{"compound": "W₂Mo₂S₃Se₅", "space_group": "Cm", "system": "(100) plane strained biaxially by -1%", "method": "r2SCAN+D3(BJ)", "cell volume per atom [Å³/atom]": 19}
{"compound": "Ge₅Si", "space_group": "Imm2", "system": "(001) plane strained biaxially by +1.5%", "method": "PBEsol", "cell volume per atom [Å³/atom]": 23}
{"compound": "titanium zirconium carbide TiZrC₂", "space_group": "P4/nmm", "method": "SevenNet-l3i5 (machine-learned potential)", "heat of formation [eV/atom]": -0.8}
{"compound": "Ni₆GeSi₂", "space_group": "P-62m", "method": "PBEsol", "cell volume per atom [Å³/atom]": 11}
{"compound": "BiSe3", "space_group": "R3m", "method": "GFN1-xTB (tight binding)", "cell volume per atom [Å³/atom]": 22}
{"compound": "LiSbS2", "space_group": "P4/mmm", "method": "PBE", "cell volume per atom [Å³/atom]": 21}
{"compound": "Hf3N2", "space_group": "R3m", "system": "+1.6% biaxial strain in the (10-10) plane", "method": "CHGNet 0.3.0 (machine-learned potential)", "E(ε) − E(0) [meV atom⁻¹]": 4.704, "average of the two in-plane principal stresses (tension taken as positive) [GPa]": 3.388}
{"compound": "W₄PI", "space_group": "P4mm", "method": "MACE-MPA-0 (machine-learned potential)", "remark": "doubtful: it includes the strain energy of another functional's geometry", "heat of formation [eV/atom]": 0.2}
{"compound": "HgZnSSe", "space_group": "R3m", "method": "PBEsol", "cell length a [Å]": 4.047, "lattice parameter c [Å]": 80.41, "density [g/cm3]": 6.587, "nearest-neighbor distance averaged over all atoms [Å]": 2.432, "shortest Zn–X distance (X in the first shell) [Å]": 2.306, "maximum distance from Zn to its first-shell neighbors [Å]": 2.463}
{"compound": "zinc-blende AlN", "system": "(001) plane strained biaxially by -1.6%", "method": "MEAM (force field)", "E(ε) − E(0) [meV atom⁻¹]": 3.423, "average of the two in-plane principal stresses (tension taken as positive) [GPa]": -3.421}
{"compound": "WTiSi2", "space_group": "Pmc21", "system": "-2% uniaxial strain along [001]", "method": "MACE-MPA-0 (machine-learned potential)", "remark": "doubtful: it relaxed to a cell whose proportions differ from the given one's by over 8%", "cell volume per atom [Å³/atom]": 14}
{"compound": "Sn₅C₄Ge", "space_group": "R3m", "system": "external pressure of 2.5 GPa", "method": "PBEsol", "cell volume per atom [Å³/atom]": 17}